Cl substituting for Co at the Σ9 (221)[1-10] symmetric tilt grain boundary in fluorite CoSi2 (one solute atom per 1.27 nm²) was studied in GGA-PBEsol (remark: not checked against measurements), where its minimum segregation energy over all sites, relative to a substitutional site in bulk CoSi2 (negative if bound) equals -0.22 eV. P substituting for Si at the coincidence interface of Si-terminated CoSi2(111) with N-terminated WC-type TaN(0001) (substituting on the most open Si site, one solute atom per 0.86 nm², matched at 7:12 surface cells, rotated by 10.9°, TaN strained by -2.2% and -2.2%) was studied in r2SCAN meta-GGA (remark: not checked against measurements; an idealized interface, with no sites tried inside the TaN; a lower structure may exist; the clean interface may be only metastable), where its solute segregation energy, referenced to a substitutional site in bulk CoSi2 (negative values favour segregation) equals 0.05 eV.